S4 Se2 Sn2 W1 (#187) by HSE06+D3(BJ) => computed band gap 0.36 eV
As1 Cu2 K1 O4 (#23) by rMS-RPBEl (remark: doubtful: it relaxed to a cell whose proportions differ from the given one's by over 8%) => cell volume per atom 16.7 Å³/atom
Ba3SrNi4O8 (Imm2), +1% uniaxial strain along [001] by rigid-ion Morse (force field) (remark: doubtful: it relaxed to a cell whose proportions differ from the given one's by over 8%) => cell volume per atom 16.8 Å³/atom
Ag1 Cr1 Zr2 (#123), (001)-plane biaxial strain: -1% by r2SCAN => out-of-plane strain ε_⊥ for the (001) orientation 1.522 %